1. hydroxylated α-Al₂O₃ (0001) facet with bridge-bonded OH at a surface concentration of 15.3/nm², F atom (bonded to Sn; accepting 2 H bonds from O; one of 2 alike) of intact adsorbed SnF4, 0.73 nm⁻² coverage: HSE06 ΔSCF on r2SCAN+rVV10 geometries (remark: its lab check passed, but had no case like this; at best metastable, as a reacted form is lower; a bond of the surface opens) binding energy Eb of the fluorine 1s level with respect to the vacuum level of the surface without adsorbates (calibrated to one measured line) 688.30 eV
2. Ru(0001) (clean surface), F atom (in F4W; bonded to W, and to Ru of the surface; one of 2 alike) of the adsorbed product of the step WF5* → WF4* + F* (earlier: WF6 dissociates at its bond to F), 0.99 nm⁻² coverage: RPBE ΔSCF on r2SCAN+rVV10 geometries (remark: its lab check passed, but had no case like this; the product may have lower forms) F 1s XPS peak position on a Fermi-referenced binding-energy scale calibrated with one measured line 684.59 eV
3. α-cristobalite SiO₂(101) with a surface Si–CH₃ density of 4.9 nm⁻², F atom (in C4F6; bonded to C; F-C 1.37 Å; one of 3 alike) of reacted hexafluorobutadiene (turned into C5H3F6 (with CH3 from the slab, on Si)), 0.61 nm⁻² coverage: HSE06 ΔSCF on r2SCAN+rVV10 geometries (remark: its lab check passed, but had no case like this; other products may be lower) binding energy Eb of the fluorine 1s level with respect to the vacuum level of the surface without adsorbates (calibrated to one measured line) 692.05 eV
4. F-terminated monoclinic ZrO₂(001) (7.5 bridging F/nm²), surface F atom (bonded to 2 Zr; level with the surface's top heavy atom; one of 4 alike): HSE06 ΔSCF on r2SCAN+rVV10 geometries (remark: its lab check passed, but had no case like this) vacuum-referenced F 1s core-level binding energy calibrated against one experimental peak 690.60 eV
5. bare RuAl(110), F atom (bonded to Mo, and to Al of the surface; F-Mo 2.09 Å, F-surface Al 1.85 Å; one of 2 alike) of intact adsorbed MoF6, coverage 1.00 per nm²: PBEsol ΔSCF on r2SCAN+rVV10 geometries (remark: its lab check passed, but had no case like this; partly dissociated, with a bond stretched by over 18%; at best metastable, as a reacted form is lower) F 1s XPS peak position on a Fermi-referenced binding-energy scale calibrated with one measured line 684.83 eV
6. gaseous 2,2,2-trifluoroethanol (CF3CH2OH), F atom (bonded to C; one of 3 alike), isolated molecule: RPBE ΔSCF on r2SCAN+rVV10 geometries vacuum-referenced F 1s core-level binding energy calibrated against one experimental peak 693.99 eV, F 1s core-level shift with respect to H-bound F in gaseous HF -0.32 eV
7. a-HfO₂/a-In₂O₃ stack, added F atom (bonded to 1 Hf at 2.09 Å and 2 In at 2.29 to 2.31 Å; 0.3 Å into the amorphous In2O3 from the interface) at an O vacancy with added 2 F (charge 0; 0.8 Å into the amorphous In2O3 from the interface) in a stack: PBEsol ΔSCF on HSE06 geometries (remark: atoms' shifts narrowly missed their lab check; one small model of the interface) binding energy (BE) of fluorine 1s electrons referred to the top of the valence band of amorphous In₂O₃, calibrated using one measured line 683.07 eV
8. pristine monoclinic HfO₂(1̄11), F atom (bonded to C, and to Hf of the surface) of intact adsorbed CF4, 0.76 nm⁻² coverage: HSE06 ΔSCF on r2SCAN+rVV10 geometries (remark: its lab check passed, but had no case like this) binding energy Eb of the fluorine 1s level with respect to the vacuum level of the surface without adsorbates (calibrated to one measured line) 694.88 eV
9. gaseous hexafluoroethane (C2F6), F atom (bonded to C; one of 6 alike), free molecule: r2SCAN ΔSCF on r2SCAN+rVV10 geometries vacuum-referenced F 1s core-level binding energy calibrated against one experimental peak 695.13 eV, F 1s core-level shift with respect to H-bound F in gaseous HF 0.82 eV, ΔBE_initial(F 1s) vs. F bonded to H in HF(g) 2.05 eV, core-hole screening part of the F 1s CLS relative to F bonded to H in an isolated HF molecule -1.23 eV
10. bare NiAl(110), F atom (bonded to C; one of 3 alike) of intact adsorbed CF3, coverage 1.08 per nm²: r2SCAN ΔSCF on r2SCAN+rVV10 geometries (remark: its lab check passed, but had no case like this; at best metastable, as a reacted form is lower) F 1s XPS peak position on a Fermi-referenced binding-energy scale calibrated with one measured line 685.90 eV
11. Mo(110), with half a layer of O in threefold hollows (2×1), F atom (in F5W; bonded to W; one of 3 alike) of the adsorbed product of the step WF6 → WF5* + F*, coverage 0.89 per nm²: r2SCAN ΔSCF on r2SCAN+rVV10 geometries (remark: its lab check passed, but had no case like this; the product may have lower forms) F 1s XPS peak position on a Fermi-referenced binding-energy scale calibrated with one measured line 684.06 eV
12. Ir(111)-(2×2) with 0.25 ML of O in fcc sites, F atom (bonded to C; one of 2 alike) of intact adsorbed CF2, 0.98 nm⁻² coverage: r2SCAN ΔSCF on r2SCAN+rVV10 geometries (remark: its lab check passed, but had no case like this; at best metastable, as a reacted form is lower) F 1s XPS peak position on a Fermi-referenced binding-energy scale calibrated with one measured line 686.80 eV
13. CoSi₂(111) (bare, Si-Co-Si termination), F atom (in F4Mo; bonded to Mo; one of 3 alike) of reacted MoF6 (split into F4Mo (on Co and Si) and 2 × F (on Si)), 0.91 nm⁻² coverage: r2SCAN ΔSCF on r2SCAN+rVV10 geometries (remark: its lab check passed, but had no case like this; other products may be lower) F 1s XPS peak position on a Fermi-referenced binding-energy scale calibrated with one measured line 684.32 eV
14. amorphous InGaZnO₄ with a surface OH density of 6.9 nm⁻², F atom (bonded to In of the surface; F-surface In 2.15 Å) of reacted ClF3 (split into ClF2O (with O from the slab, on In) and F (on In)), 0.86 nm⁻² coverage: HSE06 ΔSCF on r2SCAN+rVV10 geometries (remark: its lab check passed, but had no case like this; one small patch, and a learned potential made the glass; the surface is metastable, as it has a lower form; other products may be lower) binding energy Eb of the fluorine 1s level with respect to the vacuum level of the surface without adsorbates (calibrated to one measured line) 688.16 eV
15. AlN(0001), with NH2 on three in four of the top Al atoms and NH3 on the rest, F atom (bonded to Al of the surface; accepting an H bond from F, accepting 2 H bonds from N) of reacted F2 (split into HF (with H from the slab, with no bond to the surface) and F (on Al)), coverage 1.00 per nm²: PBEsol ΔSCF on r2SCAN+rVV10 geometries (remark: its lab check passed, but had no case like this; the slab has an unscreened polarization field; the slab's own field lowers the top's lines by roughly 0.55 eV against the substrate's; other products may be lower) binding energy Eb of the fluorine 1s level with respect to the vacuum level of the surface without adsorbates (calibrated to one measured line) 689.61 eV
16. bare TiN(100) surface, F atom (in C5H2F5O2; bonded to C; one of 4 alike) of reacted hexafluoroacetylacetone (enol) (split into C5H2F5O2 (on Ti) and F (on Ti)), 0.86 nm⁻² coverage: r2SCAN ΔSCF on r2SCAN+rVV10 geometries (remark: its lab check passed, but had no case like this; other products may be lower) F 1s XPS peak position on a Fermi-referenced binding-energy scale calibrated with one measured line 689.02 eV
17. bare Pnma-NiSi(010) (shortest cell edge along b), F atom (bonded to Si of the surface; one of 3 alike) of reacted NF3 (split into N (on Ni and Si) and 3 × F (on Si)), 0.89 nm⁻² coverage: RPBE ΔSCF on r2SCAN+rVV10 geometries (remark: its lab check passed, but had no case like this; the thin slab distorts; the surface is metastable, as it has a lower form; other products may be lower) F 1s XPS peak position on a Fermi-referenced binding-energy scale calibrated with one measured line 684.95 eV
18. amorphous SiO2 on amorphous InGaZnO4 (model 2), added F atom (bonded to 1 Ga at 1.92 Å and 1 In at 2.24 Å with an angle of 125°; 1.6 Å into the amorphous InGaZnO4 from the interface) at an O vacancy with added 2 F (charge 0; 2.9 Å into the amorphous InGaZnO4 from the interface) in a stack: PBEsol ΔSCF on HSE06 geometries (remark: atoms' shifts narrowly missed their lab check; one small model of the interface; includes a wider rearrangement of the stack) binding energy (BE) of fluorine 1s electrons referred to the top of the valence band of amorphous InGaZnO₄, calibrated using one measured line 683.67 eV
19. adsorbate-free cubic-phase TaN(100) with structural distortion, F atom (in C4F6; bonded to C; F-C 1.34 Å; one of 2 alike) of reacted octafluorocyclobutane (split into C4F6 (on Ta) and 2 × F (on Ta)), 0.65 nm⁻² coverage: PBEsol ΔSCF on r2SCAN+rVV10 geometries (remark: its lab check passed, but had no case like this; the thin slab distorts; the surface is metastable, as it has a lower form; the slab is probably too thin, so it may be 0.4 eV off; other products may be lower) F 1s XPS peak position on a Fermi-referenced binding-energy scale calibrated with one measured line 688.63 eV
20. W(110) (clean surface), F atom (bonded to 2 W of the surface) of reacted ClF3 (split into Cl (on W) and 3 × F (on W)), 0.88 nm⁻² coverage: r2SCAN ΔSCF on r2SCAN+rVV10 geometries (remark: its lab check passed, but had no case like this; other products may be lower) F 1s XPS peak position on a Fermi-referenced binding-energy scale calibrated with one measured line 684.47 eV
21. Si0.5Ge0.5(100)-(2×1), with one H on each dimer atom, F atom (in C4F6; bonded to C; F-C 1.37 Å; one of 3 alike) of reacted hexafluorobutadiene (inserted into a surface Ge-Si bond), coverage 0.82 per nm²: r2SCAN ΔSCF on r2SCAN+rVV10 geometries (remark: its lab check passed, but had no case like this; one random arrangement of the alloy; other products may be lower) binding energy Eb of the fluorine 1s level with respect to the vacuum level of the surface without adsorbates (calibrated to one measured line) 691.37 eV
22. Si(111) slab with every first-layer Si singly terminated by H, F atom (bonded to Si of the surface; one of 2 alike) of reacted F2 (split into 2 × F (on Si)), 0.87 nm⁻² coverage: r2SCAN ΔSCF on r2SCAN+rVV10 geometries (remark: other products may be lower) binding energy Eb of the fluorine 1s level with respect to the vacuum level of the surface without adsorbates (calibrated to one measured line) 690.23 eV
23. 4H-SiC(0001) with a monolayer of OH (one on each top Si site), F atom (bonded to B) of intact adsorbed BF3, 1.02 nm⁻² coverage: HSE06 ΔSCF on r2SCAN+rVV10 geometries (remark: its lab check passed, but had no case like this; an idealized termination) binding energy Eb of the fluorine 1s level with respect to the vacuum level of the surface without adsorbates (calibrated to one measured line) 690.96 eV